Simulation summary

amorphous indium gallium zinc oxide with an atomic ratio of In:Ga:Zn = 1:2:1, In atom (bonded to 5 O at 2.09 to 2.24 Å), quenched structure 3, no defects by r²SCAN (remark: such values missed their lab check, which had only other elements; a learned potential made the glass) -> quadrupole coupling C_Q of ¹¹⁵In 218 MHz, field-gradient asymmetry η 0.67
amorphous In2O3, In atom (bonded to 6 O; 3.40 Å from the defect) at an O vacancy holding two H (charge 0; as two H on metals; the missing O was bonded to 4 In; nearest metals In at 1.8 Å, In at 2.4 Å, In at 2.5 Å, In at 3.1 Å and In at 3.7 Å) by HSE06 on r²SCAN geometries (remark: such values missed their lab check, which had only other elements; a learned potential made the glass; the sign means little, as η is near 1) -> quadrupole coupling C_Q of ¹¹⁵In 94 MHz
amorphous In-Ga-Zn oxide (In:Ga:Zn = 3:1:2), In atom (bonded to 4 O and 1 H; to 4 O without the defect; 1.98 Å from the defect) at interstitial H (charge -1; as H on metal; nearest metals Zn at 1.7 Å, In at 2.0 Å, Ga at 2.9 Å, Zn at 2.9 Å and Zn at 3.2 Å) by LAK on r²SCAN geometries (remark: such values missed their lab check, which had only other elements; a learned potential made the glass; usually not the lowest form at this charge) -> quadrupole coupling C_Q of ¹¹⁵In -201 MHz
amorphous InGaZnO4 (cooled at 270 K/ps), In atom (bonded to 6 O at 2.07 to 2.35 Å), defect-free, quenched sample 6 by HSE06 on r²SCAN geometries (remark: such values missed their lab check, which had only other elements; a learned potential made the glass) -> quadrupole coupling C_Q of ¹¹⁵In 287 MHz